Calculated properties

crystal & case & functional & remark & result \\
\hline
elementary step Cu(CH$_3$CH(CH$_2$)CH$_3$)* -> Cu* + CH$_3$CH(CH$_2$)CH$_3$* over Al/Cu-terminated η2-CuAl(001), axis setting b < c < a & - & harmonic transition-state theory on r2SCAN+rVV10//rev-vdW-DF2 & the same calculation in rev-vdW-DF2 missed its lab check on barriers & log10 of the forward rate coefficient in s⁻¹ at 200 °C 3.2; log10 of the forward rate coefficient in s⁻¹ at 300 °C 4.8; log10 of the forward rate coefficient in s⁻¹ at 400 °C 5.9; log10 of the reverse reaction rate per site in s⁻¹ at unit coverages and 300 °C 7.3 \\
fivefold site on the (01$\bar{1}$2) surface of FeF$_3$ & reaction Fe(hfac)2* + F* → Fe vacancy + FeF(hfac)2(g) at a top Fe atom (originally bonded to 5 F), 1.33 nm^2 surface supercell & r2SCAN+rVV10 & not checked against measurements; a state may be metastable; crowded by its periodic images & energy change on desorption of the etch product 3.26 eV \\
amorphous Ga-Zn-O with Ga:Zn = 1:1 & O atom (bonded to 2 Ga and 1 Zn; 3.40 Å from the defect) at interstitial H (charge +1; as a hydroxyl; nearest metals Ga at 2.4 Å, Zn at 2.6 Å, Ga at 2.7 Å, Zn at 2.9 Å and Ga at 3.1 Å) & LAK on r2SCAN geometries & such values missed their lab check; a learned potential made the glass & ¹⁷O C_Q 4.99 MHz \\
Sn–O bond cleavage in the Sn(OH)$_3$–OGa(OH)$_2$(H$_2$O) cluster (model of oxides of In, Ga, Zn or Sn such as IGZO or ITO) by aqueous HF$_2$⁻ & 1 M etchant, 3 more waters treated explicitly, bond from the metal to the incoming group forms first & ωB97M-V/C-PCM//B3LYP-D4 & this method missed its lab check; includes the metal's uptake of water; the metal may hold too few waters; forms with a further bridge, which can be much lower, were left out & reactant-complex free energy at 25 °C, referenced to the free reactants -81.4 kJ mol⁻¹; Gibbs free energy of the first transition state (Sn-F bond formation and H transfer) relative to the separated reactants at 25 °C -42.3 kJ mol⁻¹; Gibbs free energy of TS2 (Sn–O bond cleavage) relative to the separated reactants at 25 °C -66.2 kJ mol⁻¹ \\